V_O near the SiO2/GaN interface on the polar faces of GaN, 6.1 Å into the amorphous SiO2 from interface 1, the Ga face, (0001), of GaN against SiO2, total charge 0, reaction: Si-Si + a free H atom → Si• + H-Si, or a bridge of H by HSE06 hybrid DFT (remark: one path at one site in one model; not checked against measurements) => energy of the transition state relative to the neutral site alone and a free H atom 0.07 eV, E_final (ref. neutral site + isolated H atom) -1.95 eV
oxygen vacancy (V_O) close to the interface between amorphous Al2O3 and amorphous SiO2, 6.1 Å into the amorphous SiO2 from interface 1, total charge 0, reaction: among the atoms of Si-Si + a free H atom, a step that forms Si-H by HSE06 hybrid DFT (remark: one path at one site in one model; a more direct path may be much lower; not checked against measurements) => energy of the transition state relative to the neutral site alone and a free H atom 0.08 eV